DFT results

* MoCoNi2Si5 [Imm2], (010) face, film thickness 3.8 Å: hybrid DFT (HSE06) work function 4.78 eV
* Ba2P [Fd-3m], (001) face, film thickness 6.6 Å: WC work function 0.61 eV
* AgInSn [F-43m], (110) surface, 11.7 Å film: WC work function 4.12 eV
* Cs2NiPo2 [Immm], (010) face, film thickness 4.2 Å: DFT-PBEsol work function 3.35 eV
* Zr2Ta3Si4 [P21/c], (010) face, film thickness 3.4 Å: hybrid DFT (HSE06) work function 3.96 eV
* TiMoSi [Pnma], (001) surface, 16.1 Å film: vdW-DF2 work function 4.26 eV
* TiWP2 [P-3m1], (11-20) face, film thickness 11.2 Å: r²SCAN+SOC work function 4.42 eV
* TiGe, (001)-cut slab, ca. 9 Å thick, outermost titanium exchanged for silicon: WC work function 4.57 eV
* NaCl-type neodymium phosphide, (001) face, film thickness 5.8 Å: DFT-PBEsol (remark: doubtful) work function 3.59 eV
* YPt2Al [R-3m], (11-20) surface, 4.3 Å film: r²SCAN+D3(BJ)+SOC work function 4.26 eV
* NbGeTe4, nanosheet: hybrid DFT (HSE06) work function 4.56 eV
* Hf2TaSe3Te3 [Cm], nanosheet, 1 layer thick: HISS (remark: doubtful) work function 4.79 eV